With r2SCAN on HSE06 geometries, we obtain for a N_O-Sc_Hf pair in m-hafnium dioxide (charge -1, spin 1/2, on the O site with 4 Hf at a mean 2.20 Å, about C1 symmetry, nucleus: O with 2 Hf at 2.04 to 2.10 Å and 1 Sc at 2.07 Å, 2.63 Å from the atom with the most spin, mean of 2 alike) (remark: this charge is never the stable one; in a test radical the isotropic part was over 25% off the all-electron value) an isotropic ¹⁷O HFCC of -15.6 MHz and a ¹⁷O anisotropic hfi parameter (A∥ − a)/2 of -6.89 MHz.

With DFT-HSE06, we obtain for Co on Ge's site in rutile GeO2 (space group P42/mnm) (charge 0, spin 1/2, about D2h symmetry, nucleus: O with 2 Ge at 1.86 to 1.91 Å and 1 Co at 1.87 Å, 1.87 Å from the atom with the most spin, mean of 4 alike) an isotropic ¹⁷O HFCC of -1.14 MHz, a ¹⁷O anisotropic hfi parameter (A∥ − a)/2 of 6.49 MHz, a ¹⁷O nuclear quadrupole coupling e²Qq/h of 8.85 MHz, an EFG asymmetry parameter η of 0.27, a site spin magnetisation (Voronoi-cell integration) of -0.009 electrons and a local p-channel spin population (PAW-sphere projection) of -0.009 electrons.

With r2SCAN on HSE06 geometries, we obtain for Sc on Zr's site in monoclinic ZrO2 (space group P21/c) (charge 0, spin 1/2, about C1 symmetry, nucleus: O with 2 Zr at 2.02 to 2.05 Å and 1 Sc at 2.15 Å, 2.74 Å from the atom with the most spin) (remark: a lower, rearranged state exists; in a test radical the isotropic part was over 25% off the all-electron value) an isotropic ¹⁷O HFCC of -6.84 MHz and a ¹⁷O anisotropic hfi parameter (A∥ − a)/2 of -7.96 MHz.

With DFT-HSE06, we obtain for Mn on Hf's site in HfSiO4 (space group I41/amd) (charge +1, spin 2, about Cs symmetry, nucleus: O with 1 Si at 1.57 Å and 1 Hf at 2.07 Å, 2.74 Å from the atom with the most spin) (remark: the ground state is unsure) an isotropic ¹⁷O HFCC of -5.65 MHz, a ¹⁷O anisotropic hfi parameter (A∥ − a)/2 of -5.50 MHz, a ¹⁷O nuclear quadrupole coupling e²Qq/h of 3.35 MHz, an EFG asymmetry parameter η of 0.85, a site spin magnetisation (Voronoi-cell integration) of 0.125 electrons and an atomic s spin population ρ_s (PAW sphere) of 0.004 electrons.

With DFT-HSE06, we obtain for a Hg_Ga center in β-gallia (space group C2/m) (charge +1, spin 1, on the Ga site with 6 O at a mean 2.00 Å, about Cs symmetry, nucleus: O with 3 Ga at 1.89 to 2.13 Å and 1 Hg at 2.14 Å, 2.14 Å from the atom with the most spin) an isotropic ¹⁷O HFCC of -24.3 MHz, a ¹⁷O anisotropic hfi parameter (A∥ − a)/2 of -23.3 MHz, a ¹⁷O nuclear quadrupole coupling e²Qq/h of -4.59 MHz, an EFG asymmetry parameter η of 0.75, a site spin magnetisation (Voronoi-cell integration) of 0.271 electrons and an atomic s spin population ρ_s (PAW sphere) of 0.008 electrons.

With DFT-HSE06, we obtain for Cr on Al's site in α-Al2O3 (space group R-3c) (charge +2, spin 1/2, about C1 symmetry, nucleus: O with 3 Al at 1.88 to 2.02 Å and 1 Cr at 1.96 Å, 1.96 Å from the atom with the most spin) an isotropic ¹⁷O HFCC of -0.71 MHz, a ¹⁷O anisotropic hfi parameter (A∥ − a)/2 of -4.42 MHz, a ¹⁷O nuclear quadrupole coupling e²Qq/h of 3.51 MHz, an EFG asymmetry parameter η of 0.79, a site spin magnetisation (Voronoi-cell integration) of 0.003 electrons and a local p-channel spin population (PAW-sphere projection) of -0.003 electrons.

Calculations on a Sn_Si-Zr_Si pair in alpha-quartz silicon dioxide (charge +1, spin 1/2, about C1 symmetry, nucleus: O with 1 Sn at 2.01 Å and 1 Zr at 2.33 Å, with the most spin) with DFT-HSE06 yield an isotropic ¹⁷O HFCC of -42.6 MHz, a ¹⁷O anisotropic hfi parameter (A∥ − a)/2 of -135 MHz, a ¹⁷O nuclear quadrupole coupling e²Qq/h of -14.0 MHz, an EFG asymmetry parameter η of 0.77, a site spin magnetisation (Voronoi-cell integration) of 0.936 electrons and an atomic s spin population ρ_s (PAW sphere) of 0.012 electrons.

Calculations on a F_O-Vac_Mg pair in MgO (magnesia) (charge +1, spin 1, about Cs symmetry, nucleus: O with 5 Mg at 2.13 to 2.24 Å, 2.96 Å from the atom with the most spin) with DD-PBE0 on HSE06 geometries (remark: HSE06, which gave the structure, may spread the hole too far) yield an isotropic ¹⁷O HFCC of -25.6 MHz, a ¹⁷O anisotropic hfi parameter (A∥ − a)/2 of -60.4 MHz, a ¹⁷O nuclear quadrupole coupling e²Qq/h of -15.4 MHz and a site spin magnetisation (Voronoi-cell integration) of 0.822 electrons.